Relaxed structures from a DFT study of W on Hf's site near the interface of amorphous HfO2 on monolayer WSe2

They can include metastable forms and reference structures, such as a clean host or a free molecule. Learned potentials proposed many of the starting structures, and made any amorphous part.

A periodic cell (H8Hf49O104Se32W17, net moment 2 μB), relaxed in HSE06+D3(BJ):
210
Lattice="13.1978 0 0 0 11.4296 0 0 0 20.1295" pbc="T T T"
Se 1.932 0.635 1.608
Se 8.582 0.649 1.57
Se 11.867 0.647 1.6
Se 5.245 0.663 1.589
Se 0.298 3.495 1.589
Se 3.574 3.47 1.606
Se 6.905 3.495 1.556
Se 10.236 3.491 1.579
Se 1.943 6.363 1.608
Se 5.226 6.36 1.569
Se 8.572 6.378 1.567
Se 11.873 6.351 1.589
Se 0.307 9.216 1.598
Se 3.579 9.245 1.609
Se 6.934 9.238 1.582
Se 10.231 9.23 1.588
W 5.257 2.561 3.235
W 8.568 2.556 3.216
W 0.295 5.396 3.249
W 3.596 5.398 3.226
W 6.903 5.409 3.191
W 10.219 5.401 3.221
W 5.253 8.279 3.208
W 8.571 8.282 3.226
W 11.861 8.256 3.244
W 6.919 11.144 3.221
W 10.213 11.13 3.246
W 1.931 2.536 3.259
W 11.855 2.547 3.255
W 1.956 8.274 3.256
W 0.301 11.114 3.268
W 3.602 11.133 3.253
Se 5.263 6.363 4.843
Se 8.55 6.354 4.847
Se 1.955 0.635 4.919
Se 11.85 0.646 4.916
Se 5.272 0.661 4.886
Se 8.556 0.662 4.888
Se 0.291 3.505 4.912
Se 3.587 3.501 4.877
Se 6.925 3.519 4.855
Se 10.194 3.509 4.888
Se 1.947 6.353 4.878
Se 11.845 6.352 4.902
Se 0.303 9.205 4.915
Se 3.624 9.22 4.897
Se 6.903 9.233 4.864
Se 10.211 9.22 4.896
H 2.866 6.193 6.983
H 8.419 7.449 7.103
O 5.189 3.102 7.273
H 7.206 5.819 7.364
H 0.353 0.351 7.568
O 3.551 6.321 7.657
O 0.931 2.142 7.779
O 0.124 10.86 7.753
O 10.977 2.508 7.86
O 8.31 7.989 7.893
O 6.519 6.047 7.993
O 3.959 1.016 8.274
O 2.747 9.466 8.275
Hf 4.838 4.711 8.356
W 5.859 1.775 8.504
O 13.069 5.092 8.507
Hf 12.672 3.213 8.637
O 6.076 11.15 8.623
O 7.903 1.552 8.748
O 1.087 7.645 8.69
O 11.892 8.642 8.88
O 10.568 6.431 8.979
Hf 2.38 1.975 9.076
O 3.111 3.96 9.135
Hf 3.076 7.635 9.18
O 5.011 8.705 9.183
Hf 0.644 9.649 9.151
Hf 4.095 10.609 9.232
Hf 9.914 8.295 9.263
Hf 9.934 2.033 9.398
Hf 6.707 7.639 9.396
O 6.042 3.621 9.508
Hf 12.576 6.739 9.49
O 8.798 3.772 9.654
O 9.767 11.261 9.755
O 2.104 0.082 9.856
O 4.992 6.257 9.928
O 8.034 9.246 9.874
Hf 7.669 11.301 9.96
O 11.737 1.329 10.306
O 0.835 2.935 10.255
O 11.312 3.661 10.33
O 5.98 1.383 10.524
Hf 9.848 5.188 10.647
O 8.639 6.981 10.598
O 2.368 6.316 10.723
O 2.237 9.122 10.691
O 13.003 10.531 10.949
Hf 7.307 3.09 10.962
O 3.264 2.291 11.106
Hf 2.405 4.266 11.104
O 0.019 7.837 11.164
O 10.441 8.961 11.168
O 8.499 1.379 11.328
O 11.504 6.12 11.326
O 4.406 10.755 11.276
Hf 11.095 11.114 11.362
O 6.391 7.909 11.522
Hf 12.609 2.651 11.811
O 7.12 10.492 11.787
Hf 1.676 11.021 11.831
Hf 5.19 6.168 11.968
O 6.616 4.777 12.058
Hf 8.438 8.72 12.052
O 9.025 4.126 12.171
Hf 1.777 7.762 12.16
Hf 4.6 1.355 12.269
O 0.875 4.383 12.348
O 3.908 4.672 12.371
O 3.885 7.884 12.461
Hf 5.327 9.44 12.61
O 0.781 1.291 12.662
Hf 11.71 7.629 12.676
O 11.272 1.255 12.752
O 6.463 2.298 12.792
O 9.427 10.618 12.932
O 3.049 0.273 13.171
Hf 7.731 0.57 13.202
O 1.401 9.531 13.185
O 11.884 3.71 13.382
O 9.724 7.862 13.391
O 0.457 7.175 13.646
O 5.672 11.375 13.608
O 7.159 8.867 13.711
O 11.891 9.477 13.677
Hf 7.801 4.101 13.794
O 3.741 2.512 13.931
O 8.633 2.187 14.04
O 7.942 6.109 14.12
O 11.498 6.173 14.145
O 5.214 6.297 14.083
Hf 0.116 5.092 14.174
Hf 10.598 2.439 14.285
Hf 1.967 1.543 14.413
Hf 4.21 4.358 14.505
O 2.643 5.683 14.536
O 4.807 9.048 14.627
O 0.828 3.178 14.837
Hf 10.239 10.075 14.833
O 6.19 3.95 15.026
Hf 0.358 9.386 15.033
O 9.598 4.246 15.111
Hf 9.746 6.42 15.106
Hf 6.671 7.48 15.089
O 7.814 11.248 15.136
O 10.34 0.663 15.317
Hf 3.519 7.338 15.278
O 1.311 11.244 15.39
Hf 5.699 10.725 15.548
O 2.07 8.609 15.804
O 10.187 8.324 15.877
O 11.995 10.302 16.025
O 11.563 2.627 16.114
O 0.008 5.187 16.187
O 8.006 6.85 16.428
O 5.212 7.119 16.413
O 2.357 2.067 16.47
O 6.151 1.133 16.599
O 4.214 4.006 16.553
O 6.688 9.328 16.606
O 4.09 11.077 16.788
Hf 8.363 0.783 16.932
O 8.154 2.873 16.918
Hf 0.295 3.214 16.894
O 12.9 8.001 16.855
Hf 6.227 3.405 17.017
Hf 11.46 0.561 17.149
O 10.247 5.811 17.06
O 2.976 6.602 17.077
O 9.683 10.588 17.117
Hf 10.124 3.729 17.264
Hf 2.005 0.136 17.364
O 0.147 1.175 17.566
Hf 10.849 8.873 17.744
Hf 12.396 6.107 17.927
Hf 1.693 8.01 17.852
O 10.012 1.671 17.976
O 6.476 5.139 18.004
Hf 3.246 3.092 18.11
O 11.934 4.089 18.177
Hf 4.764 6.471 18.23
Hf 8.198 6.436 18.31
O 1.425 9.958 18.298
Hf 5.14 0.496 18.393
O 1.451 3.73 18.39
O 7.366 0.031 18.509
Hf 7.101 9.412 18.55
O 5.277 2.571 18.605
O 8.89 8.369 18.578
O 11.778 10.509 18.689
O 3.173 1.101 18.77
O 9.041 4.595 18.933
O 0.821 6.618 18.899
O 11.27 7.39 18.922
O 6.489 7.473 18.915
O 3.635 8.079 18.933
H 12.72 10.382 18.894
O 3.657 4.963 19.145
H 4.129 8.905 19.16
O 5.298 10.1 19.164
H 2.741 5.273 19.252
H 8.515 4.01 19.486

A periodic cell (H8Hf49O104Se32W17, charge -1, net moment 1 μB), relaxed in HSE06+D3(BJ):
210
Lattice="13.1978 0 0 0 11.4296 0 0 0 20.1295" pbc="T T T"
Se 2.005 0.479 1.604
Se 5.305 0.511 1.59
Se 8.638 0.48 1.554
Se 11.932 0.486 1.586
Se 0.375 3.331 1.579
Se 3.646 3.325 1.606
Se 6.965 3.338 1.553
Se 10.297 3.337 1.554
Se 2.018 6.199 1.596
Se 5.293 6.196 1.578
Se 8.623 6.227 1.56
Se 11.938 6.19 1.58
Se 0.371 9.06 1.585
Se 3.65 9.077 1.605
Se 6.98 9.074 1.577
Se 10.288 9.071 1.577
W 5.323 2.401 3.237
W 8.637 2.39 3.195
W 11.918 2.39 3.235
W 0.364 5.238 3.232
W 3.656 5.238 3.239
W 6.974 5.249 3.198
W 10.274 5.245 3.205
W 2.013 8.105 3.244
W 5.317 8.111 3.217
W 8.631 8.122 3.22
W 11.922 8.099 3.229
W 6.977 10.983 3.217
W 10.277 10.969 3.232
W 2.006 2.378 3.26
W 0.366 10.956 3.257
W 3.667 10.971 3.251
Se 7.008 3.346 4.842
Se 2.016 0.474 4.917
Se 5.335 0.497 4.889
Se 8.624 0.502 4.873
Se 11.912 0.492 4.901
Se 0.351 3.35 4.895
Se 3.663 3.338 4.9
Se 10.259 3.35 4.867
Se 1.996 6.195 4.875
Se 5.328 6.186 4.853
Se 8.621 6.201 4.852
Se 11.908 6.192 4.883
Se 0.362 9.046 4.905
Se 3.674 9.052 4.886
Se 6.973 9.072 4.865
Se 10.275 9.061 4.885
H 4.91 7.833 7.065
H 8.326 6.97 7.474
O 5.767 3.756 7.575
H 0.361 0.32 7.677
H 2.218 5.731 7.662
O 3.055 6.216 7.677
O 1.061 2.159 7.771
O 0.07 10.847 7.85
O 11.083 2.517 7.902
O 5.206 7.389 7.866
O 8.296 7.682 8.118
O 3.339 9.497 8.051
O 4.324 1.199 8.345
W 6.027 2.183 8.425
O 0.055 5.125 8.361
Hf 4.758 5.302 8.504
O 7.86 1.556 8.635
Hf 12.813 3.259 8.596
O 1.025 7.844 8.605
O 6.259 10.291 8.808
O 11.793 8.529 8.909
Hf 2.527 2.037 9.076
O 3.338 3.936 9.084
Hf 2.995 7.857 9.069
O 10.7 6.205 9.153
Hf 0.277 9.627 9.334
Hf 4.254 10.683 9.305
Hf 6.545 8.177 9.378
Hf 10.104 2.066 9.484
Hf 9.941 8.025 9.462
Hf 12.774 6.633 9.595
O 2.272 0.15 9.729
O 6.27 6.087 9.652
O 9.828 11.382 9.816
O 8.88 3.728 9.869
Hf 7.748 11.265 9.922
O 8.265 9.199 9.995
O 4.7 8.768 10.141
O 0.962 3.045 10.204
O 3.892 6.122 10.214
O 5.998 1.249 10.263
O 11.493 3.704 10.321
O 11.805 1.38 10.392
O 2.108 9.184 10.508
O 1.48 6.253 10.712
Hf 7.247 2.932 10.82
Hf 10.051 5.119 10.892
Hf 2.492 4.462 11.03
O 13.08 10.75 11.02
O 3.272 2.287 11.103
O 9.12 6.97 11.107
O 13.051 8.185 11.12
O 8.463 1.385 11.315
O 10.525 9.066 11.255
O 11.793 6.077 11.447
O 4.179 10.911 11.402
O 6.516 7.909 11.525
Hf 11.14 11.168 11.502
Hf 5.407 6.103 11.655
O 7.064 10.521 11.696
Hf 1.856 11.192 11.749
Hf 12.764 2.729 11.859
O 6.85 4.668 11.892
Hf 1.671 7.843 12.046
Hf 8.483 8.783 12.146
O 4.066 4.658 12.284
Hf 4.543 1.423 12.362
O 9.482 4.01 12.501
O 1.064 4.254 12.459
O 3.692 7.881 12.499
Hf 5.212 9.386 12.45
O 6.409 2.267 12.647
O 0.854 1.36 12.656
Hf 11.665 7.74 12.656
O 11.31 1.34 12.803
O 9.378 10.702 12.937
O 1.467 9.685 13.05
Hf 7.686 0.564 13.197
O 3.052 0.388 13.312
O 11.995 3.759 13.431
O 11.904 9.67 13.539
O 0.426 7.288 13.564
O 9.758 8.159 13.628
O 5.661 11.377 13.552
Hf 7.851 4.163 13.698
O 5.388 6.302 13.746
O 7.063 8.941 13.684
O 3.783 2.653 13.944
O 8.061 6.172 14.007
O 8.504 2.199 14.091
O 11.47 6.252 14.134
Hf 10.518 2.557 14.217
Hf 0.134 5.163 14.181
Hf 2.008 1.722 14.445
Hf 4.293 4.538 14.405
O 2.657 5.76 14.411
O 4.681 9.091 14.512
Hf 0.422 9.681 14.797
Hf 6.655 7.448 14.949
Hf 10.244 10.057 14.862
O 0.851 3.313 14.96
O 6.244 4.004 14.952
Hf 3.378 7.484 15.099
O 7.771 11.176 15.117
O 9.572 4.292 15.201
Hf 9.775 6.473 15.171
O 10.232 0.726 15.297
O 1.34 11.386 15.344
Hf 5.662 10.695 15.464
O 1.856 8.645 15.736
O 12.049 10.404 15.894
O 10.269 8.33 15.995
O 11.516 2.661 16.075
O 5.089 6.93 16.104
O 13.099 5.296 16.218
O 2.497 2.063 16.441
O 7.956 6.872 16.35
O 6.107 1.149 16.49
O 4.229 4.126 16.516
O 6.547 9.226 16.521
Hf 8.375 0.781 16.828
O 4.073 11.044 16.756
O 8.133 2.851 16.924
Hf 0.193 3.317 16.935
Hf 6.209 3.383 16.913
O 2.869 6.707 16.933
Hf 11.454 0.592 17.073
O 9.729 10.581 17.067
O 10.134 5.844 17.152
O 12.725 8.001 17.168
Hf 2.006 0.182 17.35
Hf 10.063 3.717 17.264
O 0.154 1.232 17.498
Hf 1.589 8.023 17.823
O 6.463 5.123 17.893
Hf 10.824 8.846 17.872
O 10.005 1.664 17.954
Hf 3.259 3.121 18.049
Hf 4.686 6.424 18.006
Hf 12.329 6.145 18.09
O 11.875 4.093 18.206
Hf 8.154 6.399 18.23
Hf 5.136 0.491 18.309
O 1.429 9.987 18.272
O 1.452 3.72 18.375
O 7.334 11.397 18.355
O 5.273 2.567 18.531
Hf 7 9.353 18.452
O 8.796 8.354 18.577
O 11.812 10.537 18.632
O 3.177 1.117 18.75
O 6.37 7.428 18.771
O 3.608 8.034 18.821
H 12.765 10.402 18.785
O 8.953 4.556 18.941
O 0.839 6.592 18.953
O 3.639 5.002 19.091
O 11.13 7.338 19.107
H 4.091 8.838 19.111
H 2.729 5.313 19.247
O 5.274 10.119 19.158
H 8.365 3.965 19.42

A periodic cell (H8Hf49O104Se32W17, charge -2), relaxed in HSE06+D3(BJ):
210
Lattice="13.1978 0 0 0 11.4296 0 0 0 20.1295" pbc="T T T"
Se 6.986 3.349 1.548
Se 10.32 3.348 1.55
Se 2.026 0.489 1.6
Se 5.327 0.521 1.587
Se 8.659 0.49 1.551
Se 11.954 0.497 1.583
Se 0.397 3.343 1.576
Se 3.67 3.336 1.602
Se 2.04 6.211 1.592
Se 5.314 6.207 1.572
Se 8.646 6.239 1.556
Se 11.961 6.202 1.577
Se 0.393 9.071 1.582
Se 3.671 9.088 1.6
Se 7.002 9.084 1.574
Se 10.309 9.081 1.575
W 5.347 2.412 3.235
W 8.659 2.402 3.19
W 11.941 2.401 3.232
W 0.388 5.25 3.23
W 3.679 5.251 3.235
W 6.996 5.26 3.193
W 10.297 5.256 3.201
W 2.035 8.115 3.241
W 5.339 8.122 3.211
W 8.653 8.132 3.217
W 11.944 8.111 3.228
W 3.689 10.982 3.247
W 6.998 10.993 3.215
W 10.298 10.98 3.23
W 2.028 2.388 3.255
W 0.388 10.967 3.255
Se 7.033 3.358 4.839
Se 5.352 6.2 4.848
Se 8.642 6.211 4.848
Se 2.038 0.486 4.915
Se 5.357 0.508 4.889
Se 8.645 0.514 4.871
Se 11.934 0.503 4.899
Se 3.684 3.348 4.895
Se 0.376 3.36 4.892
Se 10.281 3.362 4.863
Se 2.021 6.206 4.875
Se 11.93 6.202 4.88
Se 0.385 9.057 4.903
Se 3.697 9.063 4.884
Se 6.993 9.082 4.862
Se 10.296 9.072 4.884
H 4.897 7.803 7.085
O 5.739 3.786 7.48
H 8.321 6.93 7.515
H 0.344 0.315 7.697
H 2.229 5.711 7.709
O 3.06 6.206 7.697
O 1.012 2.141 7.784
O 0.055 10.833 7.838
O 11.048 2.543 7.894
O 5.196 7.367 7.888
O 8.295 7.671 8.124
O 3.345 9.493 8.07
O 4.26 1.195 8.335
W 5.932 2.268 8.44
O 0.029 5.122 8.367
Hf 4.747 5.24 8.546
Hf 12.778 3.258 8.62
O 1.026 7.844 8.617
O 7.882 1.613 8.767
O 6.247 10.27 8.801
O 11.788 8.529 8.91
Hf 2.496 2.036 9.079
O 3.183 3.982 9.069
Hf 3.004 7.85 9.087
O 10.695 6.208 9.176
Hf 0.277 9.63 9.342
Hf 4.257 10.708 9.307
Hf 6.533 8.167 9.387
Hf 10.044 2.07 9.458
Hf 9.936 8.026 9.473
Hf 12.768 6.633 9.604
O 2.23 0.138 9.735
O 6.281 6.085 9.651
O 9.802 11.372 9.797
O 8.886 3.757 9.89
Hf 7.721 11.274 9.915
O 8.253 9.19 9.998
O 0.923 3.031 10.224
O 4.689 8.767 10.172
O 5.917 1.21 10.271
O 11.484 3.717 10.336
O 3.901 6.108 10.25
O 11.76 1.389 10.377
O 2.094 9.18 10.523
Hf 7.22 2.89 10.719
O 1.477 6.262 10.722
Hf 10.047 5.117 10.925
Hf 2.486 4.457 11.037
O 13.047 10.758 11.017
O 3.23 2.287 11.1
O 9.123 6.973 11.127
O 13.027 8.192 11.127
O 10.513 9.072 11.261
O 8.446 1.346 11.354
O 4.155 10.902 11.402
O 11.801 6.074 11.463
O 6.503 7.889 11.535
Hf 11.105 11.185 11.479
Hf 5.457 6.046 11.637
O 7.041 10.502 11.694
Hf 1.836 11.198 11.752
Hf 12.743 2.727 11.859
O 6.909 4.652 11.851
Hf 1.644 7.85 12.056
Hf 8.47 8.79 12.143
Hf 4.548 1.426 12.319
O 4.091 4.624 12.279
Hf 5.193 9.379 12.442
O 1.052 4.258 12.463
O 6.401 2.286 12.628
O 9.545 4.017 12.565
O 3.63 7.92 12.578
O 0.836 1.361 12.671
Hf 11.645 7.74 12.663
O 11.291 1.343 12.801
O 9.366 10.693 12.943
O 1.419 9.703 13.055
Hf 7.672 0.569 13.177
O 3.049 0.393 13.297
O 12.014 3.744 13.461
O 5.654 11.386 13.545
Hf 7.826 4.117 13.643
O 0.41 7.301 13.585
O 9.735 8.146 13.633
O 11.883 9.65 13.568
O 5.389 6.294 13.72
O 7.056 8.936 13.687
O 3.781 2.647 13.941
O 8.053 6.13 14.006
O 8.491 2.192 14.103
O 11.464 6.244 14.139
Hf 10.511 2.568 14.219
Hf 0.142 5.162 14.179
Hf 2.01 1.714 14.437
Hf 4.287 4.528 14.392
O 2.654 5.751 14.393
O 4.689 9.1 14.517
Hf 0.406 9.663 14.808
O 6.244 4.004 14.944
Hf 6.663 7.424 14.924
Hf 10.225 10.052 14.862
O 0.877 3.324 14.975
Hf 3.388 7.491 15.052
O 7.777 11.163 15.115
O 9.588 4.276 15.239
Hf 9.768 6.448 15.167
O 10.223 0.729 15.308
O 1.335 11.379 15.347
Hf 5.676 10.689 15.45
O 1.875 8.646 15.72
O 12.036 10.401 15.908
O 10.265 8.321 15.991
O 11.529 2.65 16.086
O 5.092 6.921 16.075
O 13.101 5.295 16.222
O 7.957 6.871 16.341
O 2.513 2.051 16.439
O 6.117 1.153 16.479
O 4.232 4.128 16.516
O 6.552 9.22 16.52
Hf 8.38 0.782 16.815
O 4.086 11.04 16.751
O 8.136 2.849 16.941
Hf 0.199 3.317 16.936
Hf 6.213 3.376 16.896
O 2.877 6.702 16.91
Hf 11.458 0.596 17.072
O 12.74 8.005 17.142
O 9.725 10.578 17.076
O 10.131 5.85 17.167
Hf 2.013 0.176 17.341
Hf 10.068 3.713 17.27
O 0.163 1.229 17.504
Hf 1.605 8.016 17.8
O 6.467 5.118 17.881
Hf 10.832 8.852 17.856
O 10.01 1.661 17.962
Hf 3.268 3.112 18.041
Hf 4.687 6.414 17.976
Hf 12.336 6.151 18.076
O 11.882 4.101 18.212
Hf 8.155 6.394 18.217
Hf 5.145 0.485 18.297
O 1.443 9.978 18.264
O 7.336 11.394 18.347
O 1.46 3.708 18.379
Hf 7.007 9.348 18.439
O 5.28 2.561 18.524
O 8.802 8.345 18.579
O 11.817 10.538 18.637
O 3.186 1.109 18.749
O 6.369 7.424 18.757
O 3.615 8.024 18.809
H 12.771 10.4 18.781
O 8.949 4.554 18.949
O 0.849 6.591 18.937
O 3.645 5.001 19.082
O 11.159 7.361 19.104
H 4.102 8.827 19.096
H 2.734 5.311 19.229
O 5.284 10.116 19.16
H 8.344 3.961 19.402

A periodic cell (H8Hf50O104Se32W16), relaxed in r2SCAN+rVV10:
210
Lattice="13.1978 0 0 0 11.4296 0 0 0 20.1295" pbc="T T T"
Se 8.624 0.619 1.549
Se 6.944 3.474 1.534
Se 8.61 6.361 1.544
Se 1.975 0.607 1.604
Se 5.282 0.641 1.58
Se 11.912 0.623 1.588
Se 3.613 3.448 1.595
Se 0.342 3.473 1.574
Se 10.284 3.47 1.553
Se 1.988 6.342 1.603
Se 5.261 6.339 1.557
Se 11.918 6.33 1.574
Se 0.348 9.193 1.588
Se 3.619 9.226 1.607
Se 6.969 9.217 1.567
Se 10.274 9.206 1.572
W 5.299 2.542 3.236
W 8.616 2.532 3.2
W 3.638 5.372 3.236
W 6.946 5.389 3.187
W 10.26 5.379 3.213
W 11.902 8.232 3.247
W 5.294 8.255 3.216
W 8.613 8.261 3.223
W 6.963 11.123 3.222
W 10.256 11.106 3.245
W 1.968 2.512 3.262
W 11.897 2.526 3.252
W 0.333 5.371 3.251
W 1.995 8.254 3.265
W 0.341 11.089 3.276
W 3.643 11.111 3.267
Se 1.991 0.613 4.944
Se 5.322 0.647 4.909
Se 8.602 0.644 4.896
Se 11.887 0.627 4.932
Se 0.327 3.483 4.929
Se 3.623 3.47 4.897
Se 6.983 3.495 4.85
Se 10.233 3.488 4.893
Se 1.982 6.329 4.894
Se 5.31 6.336 4.866
Se 8.594 6.333 4.856
Se 11.881 6.327 4.916
Se 0.339 9.181 4.938
Se 3.666 9.194 4.924
Se 6.948 9.21 4.88
Se 10.25 9.197 4.912
H 2.87 6.227 6.983
H 8.404 7.462 7.111
O 5.362 3.291 7.192
H 7.281 5.742 7.475
H 0.335 0.351 7.559
O 3.559 6.353 7.661
O 0.109 10.854 7.745
O 0.901 2.122 7.775
O 10.946 2.502 7.871
O 8.304 8.008 7.903
O 6.58 6.01 8.079
O 3.996 1.066 8.329
O 2.758 9.475 8.27
Hf 5.926 1.814 8.431
Hf 4.831 4.752 8.364
O 13.06 5.076 8.526
O 7.949 1.501 8.641
Hf 12.644 3.194 8.649
O 6.077 11.079 8.636
O 1.085 7.646 8.692
O 11.895 8.649 8.888
O 10.563 6.432 8.979
Hf 2.345 1.963 9.081
O 3.095 3.943 9.1
Hf 3.081 7.644 9.202
O 5.009 8.702 9.216
Hf 0.649 9.656 9.152
Hf 4.115 10.611 9.231
Hf 9.922 8.303 9.268
Hf 9.919 2.021 9.428
Hf 6.719 7.645 9.42
Hf 12.577 6.736 9.497
O 5.885 3.584 9.611
O 8.741 3.767 9.659
O 2.081 0.07 9.834
O 9.775 11.246 9.782
O 4.967 6.281 9.942
O 8.044 9.244 9.896
Hf 7.654 11.287 9.951
O 11.759 1.326 10.297
O 0.827 2.934 10.259
O 11.282 3.654 10.343
O 5.998 1.347 10.541
O 8.627 6.973 10.613
Hf 9.827 5.183 10.653
O 2.355 6.312 10.722
O 2.235 9.111 10.696
Hf 7.263 3.112 10.989
O 13.02 10.519 10.958
O 3.247 2.275 11.108
Hf 2.399 4.27 11.087
O 0.015 7.827 11.178
O 10.45 8.942 11.181
O 8.488 1.407 11.299
O 11.486 6.115 11.338
O 4.359 10.758 11.286
Hf 11.117 11.099 11.371
O 6.391 7.911 11.545
Hf 12.61 2.656 11.818
O 7.104 10.489 11.784
Hf 1.714 11.021 11.828
Hf 5.175 6.172 11.973
O 6.625 4.808 12.073
Hf 8.429 8.726 12.063
O 9.035 4.126 12.193
Hf 1.768 7.757 12.176
Hf 4.606 1.367 12.266
O 0.871 4.411 12.338
O 3.902 4.659 12.366
O 3.876 7.886 12.456
Hf 5.311 9.445 12.608
O 0.791 1.297 12.656
O 11.266 1.261 12.747
Hf 11.695 7.636 12.678
O 6.46 2.332 12.817
O 9.416 10.629 12.918
O 3.063 0.272 13.196
Hf 7.73 0.574 13.192
O 1.412 9.541 13.184
O 11.896 3.716 13.397
O 9.716 7.887 13.417
O 5.677 11.39 13.602
O 0.437 7.231 13.691
O 7.151 8.885 13.731
O 11.875 9.511 13.65
Hf 7.798 4.102 13.81
O 3.748 2.517 13.94
O 8.628 2.183 14.052
O 7.939 6.119 14.115
O 11.493 6.174 14.149
O 5.192 6.304 14.09
Hf 0.134 5.113 14.184
Hf 10.599 2.443 14.283
Hf 1.968 1.54 14.417
Hf 4.183 4.369 14.513
O 2.595 5.704 14.504
O 4.779 9.062 14.621
O 0.851 3.199 14.832
Hf 10.213 10.072 14.83
O 6.172 3.974 15.029
Hf 0.343 9.376 15.019
O 9.597 4.25 15.123
Hf 9.745 6.424 15.114
Hf 6.666 7.477 15.091
O 7.83 11.238 15.124
O 10.342 0.661 15.313
Hf 3.499 7.35 15.275
O 1.29 11.245 15.386
Hf 5.698 10.723 15.537
O 2.064 8.631 15.815
O 10.173 8.323 15.886
O 11.983 10.284 16.029
O 11.573 2.628 16.107
O 0.008 5.193 16.197
O 7.992 6.828 16.437
O 5.196 7.137 16.415
O 2.352 2.066 16.477
O 6.14 1.136 16.577
O 4.19 4.024 16.559
O 6.697 9.319 16.591
O 4.079 11.064 16.776
Hf 8.362 0.787 16.922
O 8.145 2.881 16.91
Hf 0.3 3.21 16.889
O 12.887 7.992 16.864
Hf 6.215 3.404 17.012
Hf 11.461 0.56 17.145
O 10.256 5.822 17.071
O 2.953 6.586 17.063
O 9.671 10.586 17.125
Hf 10.123 3.733 17.256
Hf 1.998 0.12 17.359
O 0.147 1.17 17.573
Hf 10.861 8.869 17.746
Hf 12.39 6.096 17.945
Hf 1.683 8.004 17.854
O 10.01 1.675 17.972
O 6.463 5.131 18.016
Hf 3.236 3.087 18.119
O 11.93 4.079 18.186
Hf 4.754 6.462 18.223
Hf 8.193 6.429 18.322
O 1.418 9.954 18.318
Hf 5.131 0.49 18.381
O 1.439 3.73 18.401
O 7.357 0.04 18.499
Hf 7.112 9.413 18.535
O 5.271 2.568 18.607
O 8.895 8.36 18.576
O 11.772 10.514 18.694
O 3.164 1.088 18.773
O 9.037 4.58 18.927
O 0.829 6.603 18.912
O 11.28 7.395 18.946
O 6.48 7.479 18.905
O 3.626 8.074 18.922
H 12.714 10.393 18.921
O 3.639 4.967 19.147
H 4.127 8.905 19.148
O 5.296 10.091 19.15
H 2.717 5.282 19.245
H 8.495 3.982 19.459
